First-principles data

Compound & Case & Functional & Remark & Result \\
\hline
hexagonal GaN & substitutional Mn impurity at the Ga site complexed with a substitutional F impurity at the N site, net spin 4 μB at charge +2 and 5 μB at charge +1 & r2SCAN & such values missed their lab check & emission linewidth at 0 K for electron capture by the +2 charge state 0.45 eV \\
Si-I & Zn at a substitutional site complexed with Sn at a substitutional site, net spin 0 μB at charge 0 and 1 μB at charge -1 & HSE06 & such values missed their lab check & emission linewidth at 0 K for electron capture by the 0 charge state 0.12 eV; photoluminescence linewidth at 0 K for recombination of a valence-band hole with the defect in charge state -1 0.11 eV \\
zincblende Si$_{0.5}$Ge$_{0.5}$ & vacancy on the Ge sublattice complexed with a substitutional Ga impurity at the Si site, an ordered alloy, net spin 1 μB at charge 0 and 2 μB at charge -1 & r2SCAN & the same atoms are lower as another defect; the spin is unsure; such values missed their lab check & emission linewidth at 0 K for electron capture by the 0 charge state 0.09 eV; photoluminescence linewidth at 0 K for recombination of a valence-band hole with the defect in charge state -1 0.03 eV \\
corundum (Al$_2$O$_3$) & interstitial H atom complexed with a substitutional F impurity at the O site, net spin 1 μB at charge +3 and 0 μB at charge +2, in a metastable form at charge +3 & HISS & the pair isn't bound at some charges; such values missed their lab check & emission linewidth at 0 K for electron capture by the +3 charge state 0.83 eV \\